DFT results

Q: What does DFT (r2SCAN) give for RbAl(SO4)2 (P-3m1)?
A: The net spin moment is 0.00 μB/atom.

Task: estimate the HSE06+D3 result for rhombohedral Ag<sub>2</sub>ReCl<sub>6</sub> (R-3).
Answer: net spin moment 0.00 μB/atom

Q: What does PBE+U give for cubic KBaMo<sub>2</sub>O<sub>6</sub> (F-43m)?
A: The net spin moment is 0.00 μB/atom.

Q: What does DFT (PBE) give for orthorhombic W<sub>2</sub>IrB<sub>2</sub> (Immm)?
A: The net spin moment is 0.00 μB/atom.

Q: What does DFT (r2SCAN) give for Cs2Zr5Xe3S10 (C2/m)?
A: The net spin moment is 0.00 μB/atom.

Q: What does r²SCANh give for wadeite-type K<sub>2</sub>TiSi<sub>3</sub>O<sub>9</sub>?
A: The net spin moment is 0.00 μB/atom.

Q: What does DFT (r2SCAN) give for Na2Sr2NI3 (R-3m)?
A: The net spin moment is 0.00 μB/atom.

Q: What does DFT (PBE) give for rhombohedral Al<sub>3</sub>O<sub>3</sub>N (R-3m)?
A: The net spin moment is 0.00 μB/atom.

Q: What does DFT (r2SCAN) give for Ti3AsH (Cmcm)?
A: The net spin moment is 0.00 μB/atom.

Q: What does HSEsol give for monoclinic Rb<sub>2</sub>MgHfS<sub>4</sub> (C2)?
A: The net spin moment is 0.00 μB/atom.

Task: estimate the r²SCAN+rVV10 result for cubic NiI<sub>2</sub> (Fd-3m).
Answer: net spin moment 0.00 μB/atom

Q: What does DFT (PBE) give for ErB3O6 (R3) (remark: 4f moments left out)?
A: The net spin moment is 0.00 μB/atom.